- (101)-oriented head-to-tail 90° domain wall in the Pca21 phase of Hf₀.₅Zr₀.₅O₂, a twin that exchanges a and c, by the operation (c,-b,a), cations ordered in planes that alternate along b: r2SCAN+rVV10 (remark: not checked against measurements) γ_DW 605 mJ/m², coherent domain-wall motion barrier per step, with O kept in its cation tetrahedron 98.3 mJ/m², critical electric field for barrier-free sideways motion of the whole domain boundary at 0 K, with no O leaving its cation tetrahedron 9.2 MV/cm, change of P across the DW, with O remaining inside its cation tetrahedron 75.0 μC/cm², excess thickness due to the domain wall 3 pm
- the 180° domain wall on (11-20) in wurtzite CdSe, the armchair inversion boundary: r2SCAN (remark: not checked against measurements) γ_DW 109.7 mJ/m², E_a for one-step motion of the whole domain wall, per unit area 91.5 mJ/m², ΔP across the domain wall 96.8 μC/cm²
- 180° wall between polar domains on the (213̄0) plane of wurtzite SiC, IDB* structure, kink-kink separation 2.5 cells, kink-mediated wall motion using the existing kinks, ε_biax = -4% (⊥ polar axis): HSE06 on r2SCAN+rVV10 geometries (remark: not checked against measurements) γ_DW 656.6 mJ/m², E_a for one-step motion of the whole domain wall, per unit area 489.5 mJ/m²
- 180° ferroelectric domain wall parallel to (100) in the polar orthorhombic (Pca2_1) phase of HfO₂, with the tetragonal pattern reversed and the polar layers in register, at +1% biaxial strain across the polar axis: r2SCAN (remark: not checked against measurements) γ_DW 334.9 mJ/m², collective domain-wall motion barrier (one step, O crossing the cation plane) 22.2 mJ/m², polarization difference across the wall, with oxygen crossing the cation plane 141.5 μC/cm²
- (110) boundary between ferroelectric domains with polarizations 180° apart in tetragonal PbTiO₃, held at its room-temperature lattice: r2SCAN+rVV10 (remark: not checked against measurements) γ_DW 170.3 mJ/m², E_a for one-step motion of the whole domain wall, per unit area 71.4 mJ/m², ΔP across the domain wall 183.5 μC/cm², excess thickness due to the domain wall 0 pm, largest Bloch-like polar displacement in the wall 0.07 Å
- (100) boundary between ferroelectric domains with polarizations 180° apart in tetragonal BaTiO₃, ε_xx = ε_yy = -1.5%, polar axis along z: LDA on r2SCAN+rVV10 geometries (remark: not checked against measurements) γ_DW 19.8 mJ/m²
- 180° wall between polar domains on the (101̄0) plane of wurtzite GaN, IDB*, zigzag orientation, biaxial strain ε = +4% in the plane normal to [0001]: r2SCAN (remark: not checked against measurements) γ_DW 253.5 mJ/m², E_a for one-step motion of the whole domain wall, per unit area 417.1 mJ/m², ΔP across the domain wall 240.2 μC/cm²
- the 180° domain wall on (10-10) in wurtzite Al0.796B0.204N, the zigzag inversion boundary IDB*, one random arrangement of 216 sites: r2SCAN+rVV10 (remark: not checked against measurements) γ_DW 247 mJ/m²
- 180° wall between polar domains on the (101̄0) plane of wurtzite Al₀.₆₃₀Sc₀.₃₇₀N, zigzag IDB*, single disorder realization, 216 sites: PBEsol on r2SCAN+rVV10 geometries (remark: not checked against measurements) γ_DW 147 mJ/m², mean domain-wall motion barrier (rigid planar wall, one step) 280 mJ/m²
- 180° ferroelectric domain wall parallel to (110) in the polar orthorhombic (Pca2_1) phase of ZrO₂, with the tetragonal pattern kept and the polar layers in register: r2SCAN (remark: not checked against measurements) γ_DW 265.9 mJ/m², collective domain-wall motion barrier (one step, O crossing the cation plane) 671.5 mJ/m², polarization difference across the wall, with oxygen crossing the cation plane 135.9 μC/cm²
- 180° ferroelectric domain wall parallel to (010) in the polar orthorhombic (Pca2_1) phase of Hf₀.₉₄₄Ce₀.₀₅₆O₂, tetragonal distortion pattern preserved across the wall, polar layers aligned, single random configuration of 216 sites: LDA on r2SCAN+rVV10 geometries (remark: not checked against measurements) γ_DW 428 mJ/m², mean barrier for the wall to move one step, held flat (with oxygen staying in its cation tetrahedron) 55 mJ/m²
- 180° wall between polar domains on the (101̄0) plane of wurtzite Al₀.₆₆₇Mg₀.₂₂₂Ta₀.₁₁₁N, zigzag IDB*, single disorder realization, 216 sites: r2SCAN+rVV10 (remark: not checked against measurements; the walls aren't all flat) γ_DW 206 mJ/m², mean domain-wall motion barrier (rigid planar wall, one step) 317 mJ/m²